First-principles data

Task: estimate the GW (G0W0@PBE) result for ScAlP2 in #156 (external pressure of 4 GPa).
Answer: calculated electronic band gap 2.50 eV

Q: What does GGA-PBEsol give for Pb2TiSiO6 in #225?
A: The incompressibility is 206 GPa.

Task: estimate the PBE+D3(BJ) result for In3GaSe3S in #156.
Answer: lowest zone-center optical phonon frequency (negative if imaginary) 17.13 cm⁻¹

Q: What does vdW-DF-cx give for Li2TiWO6 in #146?
A: The calculated electronic band gap is 2.82 eV.

Q: What does GGA-PBE give for grattarolaite (Fe3PO7) in #160 (+1.2% isotropic strain within the (0001) plane) (remark: not the ground state; doubtful)?
A: The hole effective mass (harmonic mean over directions) is 2.471 mₑ.

Q: What does PBE+U give for Ti2SnO6 in #21 (in the Ti2GeO6 lattice)?
A: The calculated minimum vertical band gap is 3.493 eV.

Task: estimate the PBEsol+D3 result for AlCl3 in #12 (uniaxially strained by -0.5% along [010]).
Answer: energy relative to the unstrained structure 0.119 meV atom⁻¹ and uniaxial stress σ (positive in tension) -0.385 GPa

Task: estimate the LAK result for CdCoO3 in #123 (relaxed from P4/mbm).
Answer: calculated electronic band gap 0.00 eV

In the lab, MoS2 (P63/mmc) shows an electron mass of 0.85 m_e (approximate, electron-doped surface layer, density of order 1e13 cm-2, ARPES).
Task: estimate the r2SCAN+rVV10 result for 3R-MoS2 (uniaxially strained by +1.6% along [11-20]).
Answer: electron effective mass 0.64 mₑ

Task: estimate the GGA-PBEsol result for Y2InN3 in #71.
Answer: ε(0) 45.7

In the lab, unstrained InAs (F-43m) shows a Poisson's ratio of 0.3, a longitudinal speed of sound of 4.2 km/s and a transverse speed of sound of 2.35 km/s. In the lab, unstrained InAs (sphalerite, F-43m) shows a Debye temperature of 249 K (0 K).
Q: What does GGA-PBE give for wurtzite InAs in #186 (in the InP lattice)?
A: The c44 is 18.64 GPa, the Poisson's ratio ν_H in the Hill approximation is 0.369, the polycrystalline longitudinal elastic wave velocity v_l is 4.302 km/s, the speed of sound (shear waves, polycrystal) is 1.959 km/s and the elastic-constant Debye temperature T_D is 220.7 K.

Task: estimate the DFT-LDA result for KIn2CP in #99 (-1.5% isotropic strain within the (110) plane) (remark: doubtful: it relaxed to a cell whose proportions differ from the given one's by over 8%).
Answer: average DOS within approximately ±0.2 eV of the Fermi level 0.239 states/eV per atom, energy relative to the unstrained structure 2.947 meV atom⁻¹ and mean in-plane normal stress in the tension-positive convention -1.352 GPa

Task: estimate the PET-OMat-S (machine-learned potential) result for In2AlP2Sb in P3m1.
Answer: enthalpy of formation -0.21 eV atom⁻¹

Task: estimate the GGA-PBE result for Ge2STe in #6 (+0.8% isotropic strain within the (001) plane).
Answer: lowest zone-center optical phonon frequency (negative if imaginary) 56.10 cm⁻¹

Task: estimate the GGA-PBE result for LiY2ZnIn2 in #187.
Answer: V/N 23.4 Å^3/atom

Task: estimate the GGA-PBEsol result for Ga2AlP3 in #119 (+1.5% equibiaxial strain in (001), other strain components zero).
Answer: lowest zone-center optical phonon frequency (negative if imaginary) 99.23 cm⁻¹